Calculated properties

At the non-spin-polarized r²SCAN+rVV10//rev-vdW-DF2 in VASP level, the reaction MoO(OH)N* → MoO2N* + H* on β-Mo2N(001) (remark: the same calculation in rev-vdW-DF2 missed its lab check; these minima needn't be the lowest) shows a forward barrier from the local minimum just before the transition state of 1.011 eV and a reverse barrier from the local minimum just after the transition state of 0.714 eV. According to r²SCAN+rVV10, the etch step (*Si)Si(OH)3 + H2O(g) → *SiH + Si(OH)4(g) (H2O breaking the last Si-Si back bond; once the site has reacted with 2 H2O) on (100)-oriented Si<sub>0.5</sub>Ge<sub>0.5</sub> with a 2×1 surface whose dimer atoms each carry one H (at the Si initially coordinated to three O (1.63, 1.64, 1.65 Å) and one Si (2.36 Å), cleavage of its 2.36 Å bond, 1.22 nm² surface cell) (remark: may include the relief of strain in an etched pit; one random arrangement of the alloy) has a zero-point correction to the reaction energy (from the separated reactants to the separated products) of -0.01 eV. At the rev-vdW-DF2 level, Cl adsorbed on Cu(111) (lowest-energy site at a coverage of 2.0 Cl/nm²) shows a vibrational frequency of Cl in the fixed host (lowest of three modes) of 75 cm⁻¹, a vibrational frequency of Cl in the fixed host (middle of three modes) of 93 cm⁻¹ and a vibrational frequency of Cl in the fixed host (highest of three modes) of 210 cm⁻¹. At the DD-PBE0 on r²SCAN geometries level, one excess Zn atom in hydrogenated a-SiCN at 39 at.% H (charge: 0, configurational average over supercells) (remark: not checked against measurements; the glass is a bond-switching model) shows a barrier to migrate 10 Å from its lowest site of 2.29 eV. According to DFT-r2SCAN, O interstitial in 1:2:1 (In:Ga:Zn) amorphous In-Ga-Zn oxide (site relaxing to a peroxide at q = 0, d(O–Zn) = 2.03 Å and d(O–In) = 2.17 Å on the first O, d(O–In) = 2.18, 2.25, 2.52 Å on the second) (remark: a learned potential made the glass; not checked against measurements, and a related check on crystals missed; a single hole may be bound too weakly; one site in one model) has a transition level below conduction band (0/-1) of 1.13 eV, a transition level below conduction band (-1/-2) of 1.31 eV, a transition level above valence band (0/-1) of 0.45 eV and a transition level above valence band (-1/-2) of 0.27 eV. According to DD-r²SCAN, a substitutional Cr dopant in diamond-cubic Ge (minimum-energy configuration at every charge state) has a lowest principal value of the elastic dipole (positive if it expands the crystal) (charge -2, Fermi level at the valence band top) of -0.8 eV, a middle principal value of the elastic dipole (positive if it expands the crystal) (charge -2, Fermi level at the valence band top) of 5.5 eV and a highest principal value of the elastic dipole (positive if it expands the crystal) (charge -2, Fermi level at the valence band top) of 5.5 eV. At the DFT-r2SCAN level, an O atom (bonded to 2 In and 2 Zn; 3.14 Å from the defect) at an O vacancy holding two H (charge 0; as two H on metals; the missing O was bonded to 4 In; nearest metals In at 1.9 Å, In at 2.2 Å, In at 2.4 Å, In at 2.4 Å and Ga at 3.4 Å) in a-InGaZnO (In:Ga:Zn = 3:1:2) (remark: such values missed their lab check; a learned potential made the glass) shows a quadrupole coupling C_Q of ¹⁷O of 2.07 MHz and a field-gradient asymmetry η of 0.22. At the LAK on r²SCAN geometries level, an O atom (bonded to 2 Ga and 1 Zn; 3.52 Å from the defect) at an O vacancy (charge +2; the missing O was bonded to 1 In, 1 Ga and 1 Zn; nearest metals Zn at 1.9 Å, In at 2.2 Å, Ga at 2.5 Å, Ga at 3.2 Å and Ga at 3.3 Å) in InGaZnO<sub>4</sub> in a low-density amorphous state at 4.75 g/cm³ (remark: such values missed their lab check; a learned potential made the glass) shows a quadrupole coupling C_Q of ¹⁷O of -4.68 MHz. At the RPBE on r²SCAN geometries level, substitutional iridium on an niobium site in a-NbN (site-averaged) (remark: not checked against measurements; a learned potential made the glass; some hops differ from the host atom's; some hops end in hardly any well; some hops don't start from their lowest state; sites were chosen for an easy hop of the host's atom) shows an activation energy of the vacancy hop relative to Nb's own (barrier difference less binding) of -0.08 eV. According to transition-state theory on rev-vdW-DF2//r²SCAN+rVV10, MoCl5 adsorbed on a full inhibitor layer of pentanenitrile (bound by BuCN → C5H8N* + ½ H2; 2.7 per nm²), less one molecule per cell, on pristine W(110) (A = 1.48 nm², P = 10 Pa) (remark: not checked against measurements; its electronic state is in doubt; with estimated vibrations) has a log10 of the equilibrium fractional coverage by the intact molecule, ignoring reactions (400 °C) of 0.0. At the one-shot HSE06 on r²SCAN+rVV10 orbitals and geometries level, an unsupported 4-cation-layer slab model of the rutile (P42/mnm) TiO<sub>2</sub> (110) surface (2×1 in-plane cell, uptake of 4 HF per face per 38 Å²) (remark: not checked against measurements; some molecules are loosely bound and turn easily; sensitive to the arrangement of H; one-shot gaps come out too wide in this compound; the k-mesh can miss a band edge) shows an electron affinity (from the bulk band edge, mean of both faces) of 5.11 eV. According to DD-r²SCAN, interstitial Ru in monoclinic HfO2 (P21/c) (net spin 2 μB at charge +2 and 1 μB at charge +1) (remark: the spin is unsure; such values missed their lab check) has a relaxation energy (charge +2, from the geometry of charge +1) of 0.91 eV, a Huang Rhys factor (charge +2, from the geometry of charge +1) of 19, an effective phonon energy (charge +2, along the +2/+1 configuration coordinate) of 41 meV, a relaxation energy (charge +1, from the geometry of charge +2) of 0.90 eV, a Huang Rhys factor (charge +1, from the geometry of charge +2) of 19 and an effective phonon energy (charge +1, along the +2/+1 configuration coordinate) of 40 meV. At the PBE0-D3(BJ)//ωB97X-D3(BJ) level, the gas-phase dissociation P(tBu) → P + tBu (remark: not checked against measurements) shows a bond dissociation energy at 0 K of 2.39 eV. According to LAK on r²SCAN geometries, an O atom (bonded to 4 Ga; 3.19 Å from the defect) at interstitial H (charge +1; as a hydroxyl; nearest metals Ga at 2.2 Å, Ga at 2.3 Å, Ga at 2.6 Å, Ga at 2.9 Å and Ga at 2.9 Å) in Ga<sub>2</sub>O<sub>3</sub> with an amorphous structure (remark: such values missed their lab check; a learned potential made the glass; includes a lasting rearrangement of the glass) has a quadrupole coupling C_Q of ¹⁷O of 2.65 MHz. According to HISS, F on O's site in amorphous In-Ga-Zn oxide (In:Ga:Zn = 3:2:1) (at an O site originally bonded to Zn at 2.01 Å, In at 2.04 Å, In at 2.10 Å, Fermi level at the conduction band minimum, against ½F2 and ½O2) (remark: a learned potential made the glass; not checked against measurements; one site in one model) has a formation energy (charge +1) of -1.25 eV and a formation energy (charge -1) of -0.27 eV. At the transition-state theory on optB88-vdW//r²SCAN+rVV10 level, RuO4 adsorbed on a full inhibitor layer of butylphosphonic acid (bound by BuPO3H2 → PC4H10O3* + ½ H2; 5.6 per nm²), less one molecule per cell, on clean TiN(100) (A = 1.78 nm², P = 10 Pa) (remark: not checked against measurements; its electronic state is in doubt; the adsorbed precursor is ionized, so this holds only at about one per cell; with estimated vibrations) shows a log10 of the equilibrium fractional coverage by the intact molecule, ignoring reactions (250 °C) of -0.1. According to DFT-PBEsol, Pb-doped antipolar orthorhombic Pbca ZrO<sub>2</sub> with 3.12% Pb on the cation sites and 1.56% charge-compensating O vacancies on the O sites (relaxed lattice parameters and positions (zero stress), one Zr<sub>31</sub>PbO<sub>63</sub> SQS, no configurational averaging) (remark: not checked against measurements) has a shortest edge of the pseudocubic cell of 5.017 Å, a middle edge of the pseudocubic cell of 5.093 Å and a longest edge of the pseudocubic cell of 5.263 Å. According to CCSD(T)//ωB97X-D3(BJ), the gas-phase dissociation InMe(iPr) → InMe + iPr (remark: not checked against measurements) has a bond dissociation energy at 0 K of 0.71 eV. At the rev-vdW-DF2 level, an adatom of Ru on free-standing monolayer 2H-WSe2 (remark: the same atoms are lower as another defect; not checked against measurements) shows a binding energy of the free neutral atom to the sheet (positive if bound) of 2.53 eV. At the r²SCAN+rVV10 level, CO at the clean hexagonal La<sub>2</sub>O<sub>3</sub>(0001) surface (associative (non-dissociative) adsorption at 0.83 nm⁻²) shows a shortest bond from adsorbate C to surface La of 2.92 Å and a largest change in C-O bond length on adsorption of 0.000 Å. At the r²SCAN on r²SCAN+rVV10 geometries level, a surface Ru atom (bonded to H and 9 Ru; 1.2 Å below the adsorbate-free surface's top heavy atom; one of 2 alike) beside reacted SiH3(NMe2) (split into C2H7NSi (on Ru) and 2 × H (on Ru)) on Ru(0001), with a quarter layer of O in hcp hollows (2×2) (coverage 0.99 per nm²) (remark: other products may be lower) shows a Bader charge of Ru (ground state) of 0.04 e and a Bader charge of Ru (with the core hole, counting its charge) of -0.26 e. According to CCSD(T)//ωB97X-D3(BJ), the gas-phase dissociative ionization e⁻ + TiF2(NMe2) → TiF2⁺ + NMe2 + 2 e⁻ (remark: not checked against measurements) has a thermochemical threshold energy at 0 K of 11.79 eV. According to harmonic transition-state theory on r²SCAN+rVV10//rev-vdW-DF2, the reaction cyclo[CCCHCHCH]* → CCHCHCHC* on Al-terminated γ-TiAl(110) (remark: the same calculation in rev-vdW-DF2 missed its lab check on barriers; the slab's lower magnetic state isn't used) has a log10 of the forward rate constant in s⁻¹ (200 °C) of 10.9, a log10 of the forward rate constant in s⁻¹ (300 °C) of 11.3, a log10 of the forward rate constant in s⁻¹ (400 °C) of 11.6 and a log10 of the backward rate constant in s⁻¹ (300 °C) of 5.7. At the r²SCAN+SOC level, Ga<sub>9</sub>Pt<sub>2</sub>Y<sub>3</sub> (Immm, No. 71) (relaxed using the r2SCAN functional, a the shortest axis and c the longest) shows a product ρλ of resistivity and mean free path (constant mean free path, along a) of 16.0 ×10⁻¹⁶ Ω m², a product ρλ of resistivity and mean free path (constant mean free path, along b) of 18.6 ×10⁻¹⁶ Ω m², a product ρλ of resistivity and mean free path (constant mean free path, along c) of 37.4 ×10⁻¹⁶ Ω m² and a product ρλ of resistivity and mean free path (constant mean free path, from the conductivity's mean over directions) of 21.0 ×10⁻¹⁶ Ω m².